DFT results

- Ga2SbAs (Pmn21): r2SCAN energy relative to the P3m1 order -10.42 meV/atom
- PtMoSi (No. 65): SevenNet-l3i5 (machine-learned potential) (remark: doubtful: it relaxed to a cell whose proportions differ from the given one's by over 8%) bulk modulus 220 GPa
- CrLiRb2I6 (No. 164): r2SCAN formation energy -1.37 eV per atom
- RuBi2AlO6 (R-3): PBEsol formation energy -1.54 eV per atom
- Ni2Cu2LiLa (No. 164), (10-10)-plane biaxial strain: +2%: LDA (VWN) computed band gap 0.00 eV
- Sn2NiPd (No. 99), (001)-plane biaxial strain: +3%: HSE06 computed band gap 0.00 eV
- Zn2Mg4Ba3Sb6 (No. 157), [11-20] axis strained uniaxially by -2.4%: PBEsol electron effective mass 0.29 electron masses
- Cd5S2Se3 (No. 139), [001] axis strained uniaxially by -2.4%: HSE06 computed smallest direct gap 1.335 eV
- SiBr3 (No. 148): PET-OMat-S+D3(BJ) (machine-learned potential) bulk modulus 7 GPa
- Al2Cu2MgCa (No. 164): TM density of states within about 0.2 eV of the Fermi level 0.397 states/eV per atom
- C6H2B2Cl2O4 (No. 2), at 4 GPa: HSE06+D3 computed band gap 4.07 eV
- HgSiSe (P3m1), at 1 GPa: HSE06 computed band gap 0.00 eV
- YbPd5Al2 (I4/mmm): r2SCAN formation energy -0.95 eV per atom
- VPd6In (P4/mmm): LDA density of states within about 0.2 eV of the Fermi level 0.576 states/eV per atom, spin polarisation near the Fermi level 34.80 %, largest spin moment on one atom 0.320 μB
- Ti4N3O (No. 65): BLYP density of states within about 0.2 eV of the Fermi level 0.398 states/eV per atom
- HfNi4S4 (I-42m), +1% biaxial strain in the (110) plane, other dimensions held: PET-MAD-S 1.6 (machine-learned potential) energy relative to the unstrained cell 2.459 meV/atom, mean in-plane stress, positive in tension 2.378 GPa